Calculated properties

Sn2Cu4Sr (I4/mcm), Eu substituting for Sr (Eu_Sr), 1 in every 4 substituted / r2SCAN meta-GGA / electronic density of states near the Fermi level (within about 0.4 eV): 0.454 states/eV per atom / spin polarisation in the vicinity of the Fermi level: 40.79 % / net magnetic moment of the simulation cell (spin only): 6.944 μB / largest local spin magnetic moment μ_spin: 6.518 μB
Au5Pd4Sc (P-1), (0 0 1) surface plane, 18.2 Å thin film / r2SCAN meta-GGA / workfunction: 4.86 eV
ZrTaAg (P4/nmm) / r2SCAN meta-GGA / average volume per atom: 19.2 Å³ per atom
Cu8Ir (I4/mmm) / PET-OMAD-S (machine-learned potential) / C44: 85.48 GPa / polycrystalline Poisson's ratio ν (Hill average): 0.358 / longitudinal sound speed in the polycrystalline material: 4.660 km/s / polycrystalline transverse sound velocity: 2.193 km/s / ΘD (elastic): 323.8 K
ordered Sc5Sb1.5As1.5 (P-62m), neutral antisite Sc on the As sublattice (Sc_As), 32 atoms per supercell / HSE06 hybrid DFT / electronic density of states near the Fermi level (within about 0.4 eV): 0.638 states/eV per atom
Au2GeBi2 (P-1), (0 1 0) surface plane, 18.0 Å thin film / DFT (PBEsol) / surface energy: 0.63 J/m^2
Pt3Zr2S5Se5 (P3m1) / HSE06+D3(BJ) / calculated HOMO-LUMO energy gap ΔEHL: 0.133 eV / calculated widest gap in the density of states around EF: 0.579 eV
ordered Si0.5Sn0.5 (Pmna), (1 0 0) surface plane, H-terminated 6.3 Å slab / DFT (PBEsol) / surface energy γ relative to the bulk crystal and gas-phase H2: 0.227 J/m^2
PdIrNb2Si2 (Pmc21), (0 1 0) surface plane, 7.3 Å thin film / HSE06 hybrid DFT (remark: doubtful: it includes the strain energy of another functional's geometry) / surface energy: 2.96 J/m^2
W5Si3-type pentavanadium trisilicide, (1 0 1) surface plane, 4.2 Å thin film / HSE06 hybrid DFT (remark: doubtful: it includes the strain energy of another functional's geometry) / surface energy: 2.42 J/m^2
BiNbTi6 (Amm2) / DFT (PBEsol) / electronic density of states near the Fermi level (within about 0.4 eV): 1.224 states/eV per atom / GH: 39.16 GPa / Young's modulus (Voigt–Reuss–Hill average): 105.7 GPa / polycrystalline Poisson's ratio ν (Hill average): 0.349 / longitudinal sound speed in the polycrystalline material: 4.923 km/s / polycrystalline transverse sound velocity: 2.369 km/s
Mo3Ta2S10 (Cm), 2D slab, 1 layer thick / rev-vdW-DF2 / workfunction: 5.97 eV
NiNb4As (P4/mcc), Ta substituting for Nb (Ta_Nb), 1 in every 16 substituted / DFT (PBEsol) / electronic density of states near the Fermi level (within about 0.4 eV): 0.868 states/eV per atom
Al3InPd4La2 (C222), neutral antisite In on the La sublattice (In_La), 30 atoms per supercell / OFR2 / electronic density of states near the Fermi level (within about 0.4 eV): 0.587 states/eV per atom
Al4Ir3 (R-3m), neutral Al vacancy (V_Al) (11-fold site), supercell size: 28 atoms, chemical potential limit: Al-rich / rev-vdW-DF2 (remark: doubtful: it includes the strain energy of another functional's geometry) / defect formation energy: 3.66 eV
Rh3Ir3Mo2 (P-6m2), neutral antisite Mo on the Ir sublattice (Mo_Ir), 24 atoms per supercell / r2SCAN meta-GGA / electronic density of states near the Fermi level (within about 0.4 eV): 0.653 states/eV per atom
NiPd (P3m1), (11-20) surface plane, 5.3 Å thin film / DFT (PBEsol) / surface energy: 2.08 J/m^2
iron (Fe) (R-3m) / HSE06 hybrid DFT / electronic density of states near the Fermi level (within about 0.2 eV): 0.829 states/eV per atom / ⟨vF⟩: 4.665 10⁵ m/s
dihafnium sulfide (Hf2S) (P63/mmc), Sr substituting for Hf (Sr_Hf), 1 in every 16 substituted / DFT (PBEsol) / substitutional energy: 2.05 eV
RhPt8Pd2 (C2/m), (001) surface, 17.8 Å film / r2SCAN meta-GGA / surface energy: 1.99 J/m^2
CuCo2Sn2 (P2/c), Ni substituting for Co (11-fold site), 1 in 12 / DFT (PBEsol) (remark: doubtful: it relaxed to a cell whose proportions differ from the given one's by over 8%) / electronic density of states near the Fermi level (within about 0.4 eV): 0.714 states/eV per atom / spin polarisation in the vicinity of the Fermi level: -5.94 % / net magnetic moment of the simulation cell (spin only): 1.691 μB / largest local spin magnetic moment μ_spin: 0.390 μB
RhBa6Sb2 (P31m), neutral Sb vacancy (V_Sb), 27-atom supercell, elemental reference states / DFT (PBEsol) / defect formation energy: 3.21 eV
VNbTaO6 (Cm) / LDA+U (remark: doubtful: it includes the strain energy of another functional's geometry) / energy relative to the composition-weighted average of Ta2VO6 and Nb2VO6 in their C2/m forms: -0.852 meV atom⁻¹
Nb2O3 (C2/c), (100) surface, 8.2 Å film / HISS+SOC (remark: doubtful) / calculated minimum direct energy gap: 0.402 eV